Computed values

## WPt2 (space group Immm)
r²SCAN results
remark: not checked against measurements
Sharvin conductance per unit area through the (001) plane: 0.518 ×10¹⁵ S/m²
Sharvin conductance per unit area through the (100) plane: 1.21 ×10¹⁵ S/m²
Sharvin conductance per unit area through the (010) plane: 0.736 ×10¹⁵ S/m²
Sharvin conductance per unit area through the (110) plane: 1.06 ×10¹⁵ S/m²
Sharvin conductance per unit area through the (101) plane: 1.16 ×10¹⁵ S/m²
Sharvin conductance per unit area through the (011) plane: 0.697 ×10¹⁵ S/m²

## C14 YOs2
r2SCAN + spin-orbit coupling results
remark: not checked against measurements; the lattice has imaginary phonons at 295 K in one or more functionals
Sharvin conductance per unit area through the (0001) plane: 0.680 ×10¹⁵ S/m²
Sharvin conductance per unit area through the (10-10) plane: 0.465 ×10¹⁵ S/m²
Sharvin conductance per unit area through the (11-20) plane: 0.470 ×10¹⁵ S/m²
Sharvin conductance per unit area through the (10-11) plane: 0.563 ×10¹⁵ S/m²
mean ballistic G/A, averaged over all planes: 0.578 ×10¹⁵ S/m²

## Ni2AuSn4 (space group No. 166)
TASK results
remark: not checked against measurements
Sharvin conductance per unit area through the (0001) plane: 0.429 ×10¹⁵ S/m²
Sharvin conductance per unit area through the (10-10) plane: 0.674 ×10¹⁵ S/m²
Sharvin conductance per unit area through the (11-20) plane: 0.651 ×10¹⁵ S/m²
Sharvin conductance per unit area through the (10-11) plane: 0.672 ×10¹⁵ S/m²
mean ballistic G/A, averaged over all planes: 0.580 ×10¹⁵ S/m²